Simulation summary

Calculations on V_O in a-InGaZnO4 (structure 6, 168 atoms per cell) with DD-PBE0 (remark: a learned potential made the glass; not checked against measurements) yield a trap depth below EC of the (+2/0) level, with the energetically preferred site taken for each charge of 0.14 eV.